First-principles data

Compound  Space group  Case  Functional  Result
CuPdSb2  P-3m1  -  r²SCAN  phonon contribution to the basal-plane electrical resistivity at 300 K 11.76 μΩ-cm; phonon-limited resistivity along the c axis at 300 K 16.67 μΩ-cm; electron-phonon coupling constant λ 0.478; mean free path l_e of conduction electrons at 300 K 8.880 nm
Co2TaSb2  P-3m1  -  r²SCAN  theoretical density 8.523 g/cc; ⟨d_NN⟩ 2.539 Å; a-axis length 4.125 Å; unit-cell edge length c 7.169 Å; average of the 4 shortest interatomic distances from the Sb site 2.654 Å
BaAu2GaGe  I-4m2  -2.25% biaxial strain in the (110) plane  r²SCAN  a-axis length 4.650 Å; unit-cell edge length c 10.60 Å; theoretical density 9.780 g/cc; ⟨d_NN⟩ 2.798 Å; minimum first-shell coordination distance d_min of Ge 2.622 Å; maximum first-shell bond length around germanium 2.622 Å
Ga2AlPSb2  I-4m2  -  LDA  elastic stiffness coefficient c13 46.05 GPa; elastic stiffness coefficient c33 102.0 GPa; elastic stiffness coefficient c44 46.13 GPa; Poisson's ratio (Hill) 0.254; empirically predicted hardness H_V 5.681 GPa; longitudinal sound velocity v_l (polycrystalline) 4.846 km s⁻¹